Calculated properties

* interstitial H near the interface of amorphous Al2O3 on ZnO(11-20), within amorphous Al2O3, 1.8 Å off interface 1, attached to 1 O in charge state q = +1, to 1 Al in charge state q = -1: HSE06 (remark: one site in one model; this method missed its lab check) one third of the trace of the 1H hyperfine tensor A, atom with the most spin, charge state 0 1035.2 MHz